Task: estimate the harmonic transition-state theory on optB88-vdW//rev-vdW-DF2 result for the decomposition of surface-bound CH₄ to surface-bound CH₃ and H on Si-terminated NbSi₂(10-12) bearing a CH₃ precoverage of 7.8 per nm² (surface cell area 1.53 nm²) (remark: the same calculation in rev-vdW-DF2 missed its lab check on clean surfaces' barriers; the surface itself rearranges; may include a further rebuilding of the surface).
Answer: log10 of the forward rate coefficient in s⁻¹ at 200 °C -2.7, log10 of the forward rate coefficient in s⁻¹ at 300 °C -0.5, log10 of the forward rate coefficient in s⁻¹ at 400 °C 1.0 and log10 of the reactive uptake coefficient at 300 °C, excluding site blocking by the layer -11.8

Q: What does binary-encounter-Bethe (BEB) theory on G0W0 levels//ωB97X-D3(BJ) give for gaseous InMe2(CH2SiMe3) (name: dimethyl(trimethylsilylmethyl)indium) (remark: not checked against measurements)?
A: The electron-impact TICS at 70 eV is 27.7 Å², the electron-impact TICS at 100 eV is 26.6 Å², the electron-impact TICS at 200 eV is 20.8 Å², the electron-impact TICS at 500 eV is 12.2 Å² and the electron-impact TICS at 1000 eV is 7.38 Å².

Task: estimate the GGA-PBEsol result for the band of the bend of SiH bonded to three Si (2 modes per cell) at the reacting site after the step AsH3(g) → AsH2* + H* (at an adatom and the nearest rest atom (bare Si and bare Si)) on clean Si(111)-2×2 with adatoms (1.5 nm² cell) (remark: not checked against measurements; the product may have lower forms; rough, from few k-points).
Answer: in-plane IR intensity per cell (x + y) 590 km/mol

Q: What does HSE06 give for an O vacancy near the interface of orthorhombic HfO₂(100) on amorphous SiO₂ (layer: amorphous SiO₂, distance from interface 1: 0.6 Å, bonded atoms: 1 Hf + 1 Si) (remark: one site in one model; a metastable level; this method missed its lab check; includes rebonding)?
A: The optical charge transition level from +1 to 0 with respect to the VBM of orthorhombic-phase HfO₂, positive upward is 5.28 eV, the reorganization energy in the final charge state, q = +1 → 0 is 2.51 eV, the optical charge transition level from 0 to +1 with respect to the VBM of orthorhombic-phase HfO₂, positive upward is 0.33 eV, the reorganization energy in the final charge state, q = 0 → +1 is 2.43 eV and the mass-weighted displacement ΔQ between charge states +1 and 0 is 13.4 amu^½ Å.

Task: estimate the r²SCAN+rVV10 with HSE06 band edges result for B on the Te site in cubic Mg₃CdTe₄ [P-43m] (ordered alloy) (remark: a charge may not be stable; a further charge may be stable).
Answer: highest stable defect charge state 4 e

Task: estimate the HSE06 result for a Si vacancy near the interface of Si3N4 on Si(111) (4.6 Å into the Si from interface 1, at a site bonded to 4 Si) (remark: one site in one model; a nearby site is lower; a lower state of another sort isn't counted; this method missed its lab check).
Answer: (0/-1) charge transition level above the VBM of amorphous Si₃N₄ 2.25 eV and CTL (0/-1) depth below the a-Si₃N₄ CBM 2.19 eV

Task: estimate the r²SCAN+rVV10 with HSE06 band edges + a polaron self-interaction correction result for Rh on the As site in monoclinic As₂Se₃ (4e position, CN = 3 (Se), average neighbour distance 2.42 Å) (remark: less sure for a partly filled d or f shell).
Answer: (0/+1) donor level above the valence band 0.23 eV and (0/+1) donor level below the conduction band 1.77 eV

Task: estimate the PBEsol on rescaled r²SCAN geometries result for the interstitial-interstitial C–H complex in hexagonal Ru [P6₃/mmc] (supercell, N_sites = 96) (remark: not checked against measurements).
Answer: E_bind for the most energetically favourable geometry found (positive if bound) 0.012 eV

Task: estimate the r²SCAN+rVV10 result for the reaction Si-O + HBr → Si-Br + H-O of one molecule with one Si-O bond in normal-density amorphous SiO₂ generated by bond switching (one bond chosen as representative, 1.6 Å long, coordination 4 O at the attacked Si and 2 Si at the leaving O, angle at that O 155°) (remark: this method missed its lab check on reaction energies; the glass is a bond-switching model; the attacked bond doesn't fully break).
Answer: ΔE_rxn (vs. free molecule + empty glass, negative = favourable) 1.40 eV

Task: estimate the HSE06 result for Ge dangling bond with three Ge back-bonds in the presence of added SH, near the Al₂O₃/Ge(001) interface (interface 2 (lower Ge(001) face in contact with Al₂O₃), 0.5 Å into the Ge) (remark: one site in one model; shallow levels aren't counted; a lower structure may be missing).
Answer: defect charge stable across the Ge bandgap 0.00 e

Q: What does r²SCAN+rVV10 on rev-vdW-DF2 geometries give for an ordered monolayer of the alcohol C10H5F17O (R-OH → RO* + ½ H2, R = 1H,1H,2H,2H-perfluorodecyl) on bare W(110) (2.83 molecules per nm², 1 per cell) (remark: not checked against measurements)?
A: The average reaction energy per adsorbate (uncoated surface and gas as reference, negative = favourable) is -2.51 eV and the φ (uncoated substrate) is 5.03 eV.

Task: estimate the HSE06 ΔSCF result for an O atom (bonded to 1 Zn at 2.01 Å and 3 In at 2.15 to 2.27 Å; 1.5 Å from the defect's centre; 3.4 Å into the amorphous In3GaZn2O8 from the interface) at an O vacancy (charge 0; 4.0 Å into the amorphous In3GaZn2O8 from the interface) in a stack of amorphous HfO₂ film on amorphous In₃GaZn₂O₈ (remark: atoms' shifts narrowly missed their lab check; one small model of the interface; includes a wider rearrangement of the stack; atoms move off their sites; the defect has rebonded away from its first site).
Answer: O 1s BE shift (reference: mean peak position inside the amorphous In₃GaZn₂O₈, defect absent) -0.18 eV

Q: What does r²SCAN ΔSCF give for a Ga atom (with a share of the trapped electrons; neighbours O at 1.94, 1.95 and 1.97 Å; nearest metal Zn at 2.44 Å; 1.47 Å from the defect) at an O vacancy with one H 3.4 Å away (charge -1; as H on metal; the missing O was bonded to 3 In and 1 Ga; the metals nearest to the vacant site are Ga at 1.5 Å, Zn at 1.9 Å, Ga at 2.2 Å, Zn at 3.2 Å and Ga at 3.3 Å) in non-crystalline InGaZnO₄ (remark: not checked against measurements; a learned potential made the glass; metals trap two of the electrons, and in HSE06 such forms are almost never as stable as charge +1; without the cell's charged background, about 0.2 eV higher per unit of positive charge)?
A: The Ga 2p binding energy relative to the average for gallium in the defect-free film is -0.23 eV.

Task: estimate the r²SCAN result for an O atom (bonded to 2 In and 2 Zn; to 1 In and 3 Zn without the defect; 2.48 Å from the defect) at an O vacancy (charge 0; the missing O was bonded to 1 In and 3 Zn; nearest metals Zn at 1.7 Å, Zn at 1.8 Å, In at 2.2 Å, Zn at 2.7 Å and In at 3.0 Å) in In-Zn-O in the amorphous phase (In:Zn at. ratio 1:2) (remark: not checked against measurements; a learned potential made the glass; it may ionize in a larger cell; includes a lasting rearrangement of the glass; with the core hole its sign may differ).
Answer: initial-state O 1s core-level shift (CLS) from the mean O binding energy in the defect-free film 0.18 eV and initial-state O 1s core-level binding energy shift relative to the same atom in the defect-free structure 0.21 eV

Q: What does rev-vdW-DF2 give for the band of the antisymmetric deformation of CH3 bonded to C (one mode per cell) at the reacting site before the step Et* + H* → C2H6 (earlier: C2H6 dissociates at a bond to H) on Mo(110) (clean) (cell area 1.1 nm²) (remark: such values missed their lab check in r2SCAN+rVV10)?
A: The ω_harm is 1301 cm^-1.

Task: estimate the RPBE on rescaled PBEsol geometries result for the (335) surface of Pt [Fm-3m] (unreconstructed, vicinal to (111)) (remark: not checked against measurements).
Answer: work function 5.4 eV
Experimentally, Pt (fcc, Fm-3m) has a work function of 5.5 eV (polycrystal).

Task: estimate the rev-vdW-DF2 result for the band of the symmetric N-H stretch of weakly hydrogen-bonded NH2 bonded to Si (3 modes per cell) at the reacting site before the step N-H* + Mo(NtBu)2(NMe2)2 → N-Mo(NtBu)2(NMe2)* + HNMe2 on β-Si3N4(0001) with 6.0 NH2 and 6.0 NH per nm² (1.5 nm² cell) (remark: such values missed their lab check in r2SCAN+rVV10).
Answer: intensity-weighted average harmonic wavenumber 3391 cm^-1

Q: What does r²SCAN give for an In atom (bonded to 6 O; 2.68 Å from the defect) at interstitial H (charge -1; as a hydroxyl; nearest metals In at 2.5 Å, In at 2.7 Å, In at 2.8 Å, In at 2.9 Å and In at 2.9 Å) in amorphous In2O3 (remark: such values missed their lab check, which had only other elements; a learned potential made the glass; it may ionize in a larger cell; metals trap two of the electrons, and in HSE06 such forms are almost never as stable as charge +1; includes a lasting rearrangement of the glass)?
A: The ¹¹⁵In quadrupolar coupling constant C_Q is 348 MHz and the electric field gradient asymmetry parameter is 0.32.

Q: What does GGA-PBEsol give for the band of the antisymmetric Si-C stretch of CH3 bonded to Si (mixed with the rock of CH3 bonded to Si; 2 modes per cell) at the reacting site after the step O-H* + SiMe3(NMe2) → O-SiMe3* + HNMe2 on hydroxylated (-111) face of monoclinic-phase ZrO₂ with bridge-bonded OH at an areal density of 4.5 nm⁻² (cell area 1.3 nm²) (remark: such values missed their lab check in r2SCAN+rVV10; the product may have lower forms)?
A: The intensity-weighted average harmonic wavenumber is 661 cm^-1.

Q: What does r²SCAN give for a Ga atom (bonded to 4 O; 2.84 Å from the defect) at an O vacancy with one H 4.3 Å away (charge -1; as H on metal; the missing O was bonded to 2 In and 2 Zn; the metals nearest to the vacant site are In at 1.7 Å, Zn at 1.9 Å, Zn at 2.0 Å, Zn at 2.6 Å and Zn at 3.3 Å) in amorphous In-Ga-Zn oxide (In:Ga:Zn = 1:1:2) (remark: such values missed their lab check; a learned potential made the glass; it may ionize in a larger cell; metals trap two of the electrons, and in HSE06 such forms are almost never as stable as charge +1; includes a lasting rearrangement of the glass)?
A: The nuclear quadrupole coupling constant C_Q of ⁷¹Ga is -20.9 MHz and the electric field gradient asymmetry parameter is 0.54.

Task: estimate the r²SCAN result for a Zn atom (bonded to 4 O; 2.48 Å from the defect) at interstitial H (charge +1; as a hydroxyl; nearest metals Zn at 2.4 Å, Zn at 2.5 Å, Zn at 2.7 Å, Zn at 2.8 Å and Ga at 3.1 Å) in amorphous oxide with a metal composition of In:Ga:Zn = 3:1:2 (remark: not checked against measurements; a learned potential made the glass; without the cell's charged background, about 0.2 eV higher per unit of positive charge; with the core hole its sign may differ).
Answer: initial-state Zn 1s core-level shift (CLS) from the mean Zn binding energy in the defect-free film 0.32 eV and initial-state Zn 1s core-level binding energy shift relative to the same atom in the defect-free structure -0.10 eV

Task: estimate the r²SCAN result for an O atom (bonded to 2 Ga and 1 Zn; 3.34 Å from the defect) at interstitial H (charge -1; as a hydroxyl; nearest metals Ga at 2.5 Å, Zn at 2.6 Å, Ga at 2.7 Å, Zn at 2.7 Å and Zn at 2.7 Å) in Ga-Zn-O in the amorphous phase (Ga:Zn at. ratio 1:2) (remark: not checked against measurements; a learned potential made the glass; metals trap two of the electrons, and in HSE06 such forms are almost never as stable as charge +1; without the cell's charged background, about 0.2 eV higher per unit of positive charge; with the core hole its sign may differ).
Answer: initial-state O 1s core-level shift (CLS) from the mean O binding energy in the defect-free film -0.19 eV and initial-state O 1s core-level binding energy shift relative to the same atom in the defect-free structure -0.05 eV

Q: What does r²SCAN give for cubic PtAl₂ [Fm-3m] (cubic fluorite, shear plane (110), shear direction [1-10], all other σ_ij = 0) (remark: past the first instability in r2SCAN)?
A: The relative change in shear-plane spacing at 35% shear strain is 3.3 %, the relative change in shear-plane spacing at 38.5% shear strain is 3.9 %, the relative change in shear-plane spacing at 42% shear strain is 4.9 % and the relative change in shear-plane spacing at 42.9% shear strain is 5.4 %.

Q: What does PBEsol ΔSCF on r²SCAN geometries give for Ba on Hf's site next to interstitial Cu in monoclinic HfO2 [P21/c] (charge -1, atom: Cu with 4 O at 1.96 to 2.09 Å and 3 Hf at 2.50 to 2.80 Å, part of the defect) (remark: such values missed their lab check, which had only other elements)?
A: The Cu 2p core-level shift with respect to Cu_Hf in the -3 charge state is 2.52 eV.

Q: What does r²SCAN+rVV10 on rev-vdW-DF2 geometries give for an ordered monolayer of the amine C18H39N (R-NH2 → RNH2*, R = octadecyl) on bare Re(0001) (3.81 molecules per nm², 1 per cell) (remark: not checked against measurements)?
A: The average reaction energy per adsorbate (uncoated surface and gas as reference, negative = favourable) is -2.69 eV and the φ (uncoated substrate) is 5.18 eV.

Task: estimate the HSE06 on r²SCAN+rVV10 geometries result for monoclinic (P21/c) Hf0.5Zr0.5O2 with uncompensated vacancies on 3.12% of the O sites (clamped to the polar phase's (111) plane at +2% biaxial strain, in its own lowest orientation, one quasi-random Hf16Zr16O62 cell) (remark: not checked against measurements).
Answer: energy relative to the polar orthorhombic Pca2_1 film -6.7 meV per formula unit

Task: estimate the DD-PBE0 on HSE06 geometries result for Mg on the Al site next to N on the O site in alpha-Al₂O₃ [R-3c] (charge +3, spin 1/2, about C1 symmetry, nucleus: Mg with 5 O at 1.89 to 2.16 Å and 1 N at 2.11 Å, part of the defect, 2.11 Å from the atom with the most spin) (remark: the isotropic part lacks core polarization).
Answer: isotropic part of the ²⁵Mg hyperfine tensor 0.82 MHz and anisotropic ²⁵Mg hyperfine coupling constant b (A∥ = a + 2b) -0.68 MHz

Task: estimate the PBEsol ΔSCF on r²SCAN+rVV10 geometries result for a C atom (in CO; bonded to O, and to 4 Cu of the surface) of reacted Mo(CO)6 (split into C5MoO5 (on Cu) and CO (on Cu)) on Cu(100) (clean surface) (surface coverage 0.99 nm⁻²) (remark: not checked against measurements; other products may be lower).
Answer: C 1s core-level shift (work function of the adsorbate-free surface added) with respect to C bound to O and Mo in gaseous molybdenum hexacarbonyl -3.14 eV

Task: estimate the HSE06 on r²SCAN+rVV10 geometries result for a bilayer of GaSe-type GaInSe2 (Se-Ga-In-Se from the bottom) on ZrSe2 in AbC AbbA stacking (sites lettered from the bottom, anions in capitals, strained to a common lattice) (remark: not checked against measurements).
Answer: calculated electronic band gap 1.2 eV

Task: estimate the r²SCAN result for an O atom (bonded to 3 Ga; 2.50 Å from the defect) at interstitial H (charge -1; as a hydroxyl; nearest metals Ga at 2.4 Å, Ga at 2.4 Å, Ga at 2.5 Å, Ga at 3.0 Å and Ga at 3.2 Å) in non-crystalline Ga₂O₃ (remark: not checked against measurements; a learned potential made the glass; metals trap two of the electrons; without the cell's charged background, about 0.2 eV higher per unit of positive charge; with the core hole its sign may differ).
Answer: initial-state O 1s core-level shift (CLS) from the mean O binding energy in the defect-free film 0.53 eV and initial-state O 1s core-level binding energy shift relative to the same atom in the defect-free structure 0.06 eV

Q: What does r²SCAN on r²SCAN+rVV10 geometries give for a Si atom (bonded to 3 H and N, and to N of the surface) of intact adsorbed SiH3(NMe2) on pristine AlN (10-10) facet (surface coverage 1.08 nm⁻²) (remark: at best metastable, as a reacted form is lower)?
A: The ground-state partial charge on Si from Bader analysis is 2.76 e, the Bader charge of Si with the core hole (hole charge included) is 2.00 e and the increase in the adsorbate's Bader electron population with the core hole (an overestimate of the charge transfer) is 0.44.

Task: estimate the optB88-vdW//rev-vdW-DF2 result for atomic F adlayer on Ir(100) (surface cell area 1.19 nm²).
Answer: E_f per adsorbate at 0.8 nm⁻² (average, referenced to F₂(g)) -2.75 eV, E_f per adsorbate at 2.5 nm⁻² (average, referenced to F₂(g)) -2.79 eV, E_f per adsorbate at 5.0 nm⁻² (average, referenced to F₂(g)) -2.77 eV, E_f per adsorbate at 7.6 nm⁻² (average, referenced to F₂(g)) -2.71 eV, E_f per adsorbate at 10.1 nm⁻² (average, referenced to F₂(g)) -2.62 eV and E_f per adsorbate at 13.4 nm⁻² (average, referenced to F₂(g)) -2.53 eV